Compound & Symmetry & System & Functional & Cubic forces at classical thermal displacements percent of harmonic & Four phonon percent of heat carrying phonons scattering & Tunnelling percent of conductivity \\
\hline
GaAl3P4 & P-43m & at 600 K & r2SCAN & 21 & 12 & 1 \\
spinel CoRh2O4 & - & at a temperature of 300 K & r2SCAN+U & 15 & 6 & 1 \\
beta-GaO(OH) & - & at a temperature of 600 K & r2SCAN & 22 & 9 & 8 \\
Cu3Mg2SbO6 & R-3c & at a temperature of 600 K & r2SCAN & 23 & 22 & 10 \\
ordered ZnTe0.2Se0.8 & R3m & at a temperature of 300 K & r2SCAN & 22 & 15 & 1 \\
Ba2MnHfSe5 & Cmc21 & at a temperature of 300 K & r2SCAN+rVV10 & 20 & 9 & 12 \\
MnTaO4 & C2/m & at a temperature of 300 K & r2SCAN+U & 14 & 6 & 6 \\
Yb2CuGe4O12 & P-1 & at a temperature of 300 K & r2SCAN & 15 & 12 & 8 \\
monoclinic BiCrO3 & - & at a temperature of 600 K & r2SCAN+U & 20 & 20 & 33 \\
Al5C3N & P63/mmc & at a temperature of 600 K & r2SCAN & 18 & 9 & 11 \\
BaBAsS4 & Pnma & at a temperature of 300 K & r2SCAN+rVV10 & 18 & 14 & 8 \\
ZnMnSn2O6 & R3 & at a temperature of 300 K & r2SCAN+U & 15 & 10 & 5 \\
Na3SbO4 & P2/c & at a temperature of 300 K & r2SCAN & 17 & 18 & 12 \\
Tl3AsS4 & Pnma & at a temperature of 300 K & r2SCAN+rVV10 & 20 & 22 & 41 \\
Ti2Pd2InSb & I-42d & at a temperature of 600 K & r2SCAN & 23 & 9 & 4 \\
KAgO & I4/mmm & at a temperature of 300 K & r2SCAN & 24 & 9 & 6 \\